At the r2SCAN+rVV10 level, the reaction N-H* + Hf(NMe2)4 → N-Hf(NMe2)3* + HNMe2 (Hf(NMe2)4 = tetrakis(dimethylamido)hafnium) on NH₂/NH-terminated amorphous Si₃N₄ (4.3 NH₂/nm², 4.3 NH/nm²) (1.16 nm² periodic slab model) (remark: includes a surface proton's move; its edge-sharing tetrahedra may be unusually reactive; one patch of a glass that a learned potential made; the slab has a lower form) shows a length of the new Hf-N bond in the product of 2.28 Å.